Formula, Case, Theory, Remark, Result
"amorphous multicomponent oxide with In, Ga and Zn cations in a mole ratio of 1:1:4", "Ga atom (bonded to 4 O; 3.53 Å from the defect) at an O vacancy with one H 4.2 Å away (charge -1; as H on metal; the missing O was bonded to 1 In and 3 Zn; the metals nearest to the vacant site are Ga at 1.5 Å, In at 1.8 Å, Zn at 2.5 Å, Zn at 2.6 Å and Zn at 3.3 Å)", HSE06 on r2SCAN geometries, "such values missed their lab check; a learned potential made the glass; metals trap two of the electrons, and in HSE06 such forms are almost never as stable as charge +1", ⁷¹Ga quadrupole coupling constant (C_Q) -13.6 MHz
Pmc21 MgZnO2 doped with 1.3×10^21 cm^-3 Ta on Zn sites (6.25% substitution), "ordered alloy, periodic array of neutral dopants, at the undoped r2SCAN lattice, site symmetry m, no spin-orbit coupling", HSE06 on r2SCAN geometries, "not checked against measurements; another form is close in energy, and other methods may prefer it; its carriers are neither clearly free nor bound", Ē_d − E_V of the lowest Ta d level in the CB 5.56 eV; low-energy edge of the lowest tantalum d level in the conduction band above the valence-band edge 5.39 eV; maximum energy of the lowest Ta d-derived band within the conduction band above E_VBM 5.86 eV; percent occupancy of the lowest Ta d resonant level in the conduction band 0.0 %; share on Ta of the lowest Ta d level in the conduction band 67 %
BP (space group F-43m) doped with 6.7×10²⁰ cm⁻³ Ge occupying 1.56% of the B sublattice, "periodic array of neutral dopants, at the undoped r2SCAN lattice, no spin-orbit coupling", TASK on r2SCAN geometries, not checked against measurements, "VBM energy of the doped crystal relative to the pristine VBM, after alignment at the host cores -0.017 eV; retained spectral weight at the valence band maximum (VBM) 99 %; proportion of the VBM wavefunction residing on Ge 0.9 %; dopant-induced CB edge shift (host-core reference) -0.075 eV; unfolded weight at the conduction band edge E_c 97 %; Ge character at the bottom of the conduction band 2.7 %"
near-interface V_O in a ZrO2/SiO2/Si(001) heterostructure, "2.7 Å into the amorphous SiO2 from interface 3, the second interface of SiO2 with ZrO2, at a site bonded to 1 Si + 1 Zr, Fermi level at the VBM of Si, against O2 molecules", DFT (r2SCAN), one site in one model; includes a wider rearrangement of the stack; not checked against measurements, formation energy of the defect with charge q = +2 6.12 eV
"elementary step RuCl4* → RuCl3* + Cl* on RuSi(110) (CsCl structure, Ru/Si termination) precovered with 6.2 Cl nm⁻²", 0.97 nm² cell, harmonic transition-state theory on rev-vdW-DF2, "this method missed its lab check on clean surfaces' barriers; the saddle has no imaginary mode on a rigid slab; the surface itself rearranges; the layer rearranges into a higher form than its reference, and a lower one may exist; the search may have missed a lower arrangement of the layer; any barrier to entering the layer is left out; may be too fast, as any rise to the separated fragments isn't counted", "log₁₀ of the reaction probability per gas-surface collision at 300 °C, without blocking by the layer 0.0"
amorphous oxide of Ga and Zn in the atomic ratio 1:2, "O atom (bonded to 1 Ga and 2 Zn; 2.96 Å from the defect) at interstitial H (charge -1; as H on metal; nearest metals Zn at 1.6 Å, Zn at 1.7 Å, Ga at 2.7 Å, Zn at 3.0 Å and Ga at 3.5 Å)", HSE06 on r2SCAN geometries, such values missed their lab check; a learned potential made the glass; usually not the lowest form at this charge; includes a lasting rearrangement of the glass, ¹⁷O quadrupole coupling C_Q (eQV_zz/h) 5.01 MHz
wurtzite GaN, "interstitial fluorine atom next to scandium on the gallium site (F_i–Sc_Ga), charge 0, spin 1/2, about Cs symmetry, nucleus: N with 3 Ga at 1.89 to 1.95 Å and 1 F at 2.17 Å, with the most spin", r2SCAN on HSE06 geometries, this charge is never the stable one, ¹⁴N quadrupole coupling constant e²qQ/h 3.78 MHz; Voronoi spin population of the atom 0.788 electrons
bare Pt(111) surface, "ordered monolayer of the phosphonic acid C18H39O3P (R-PO(OH)2 → RPO3* + H2, R = octadecyl), 3.75 molecules per nm², 1 per cell", BEEF-vdW on rev-vdW-DF2 geometries, this kind of calculation missed its lab check; such changes were mostly too negative, work function shift ΔΦ on coating -1.21 eV
H loss from Si2H6* to give SiH3SiH2* and H* on the Si-terminated (112) facet of tetragonal-phase WSi2 already carrying 6.4 Br adatoms per nm², 1.24 nm² cell, rev-vdW-DF2, the layer has a lower arrangement that the search missed; the saddle has no imaginary mode on a rigid slab; the surface itself rearranges; the saddle is mainly another motion than the bond's breaking, d(Si–H) at the transition state for the bond being cleaved 1.58 Å; net Bader charge on the adsorbate in the activated complex 0.04 e; zero-point energy contribution to the forward activation barrier -0.02 eV
amorphous Al2O3 with 7.2 OH groups/nm², "C atom (in a molecule with no bond to the surface; bonded to H, 2 C and Ru; C-C 1.43 to 1.51 Å, C-Ru 2.24 Å; one of 2 alike) of intact adsorbed tricarbonyl(1,3-cyclohexadiene)ruthenium, coverage 0.90 per nm²", r2SCAN on r2SCAN+rVV10 geometries, "one small patch, and a learned potential made the glass; the surface is metastable, as it has a lower form", "ground-state QTAIM charge of C -0.09 e; final-state partial charge on C from Bader analysis, including the charge of the core hole -1.13 e; adsorbate's uptake of Bader electrons in response to core ionisation (overstates the charge transfer) 0.06"
"As dangling bond (backed by one As, one Ga and one In) with O in place of the As near the interface of Al2O3 on As-terminated In0.5Ga0.5As(001)", "1.3 Å into the In0.5Ga0.5As from interface 2, the lower As-terminated (001) face of In0.5Ga0.5As against Al2O3", HISS, one site in one model; the defect moves or rebonds away from this site; not checked against measurements, passivation reaction energy (negative if exothermic) exchanging atoms with O2 molecules and grey As (Fermi level at mid-gap of In0.5Ga0.5As) -1.17 eV
"Si(110), with one H on each top Si atom", "etch step (*Si)(*SiH)2SiH + H2O2(g) → (*Si)(*SiH)2Si(OH) + H2O(g) (H2O2 replacing H), 1.25 nm² cell", r2SCAN+rVV10, "its k-points omit Γ, so the gap may be too wide", "HOMO level of the slab before the etch step (E_vac = 0) -5.31 eV; lowest unoccupied level of the slab relative to the vacuum level before reaction -3.23 eV; top of the slab's occupied states relative to vacuum at the end of the step, with any evolved gas removed -5.38 eV; lowest unoccupied eigenvalue of the reacted slab, referenced to the vacuum level, with no gas-phase products present -3.31 eV"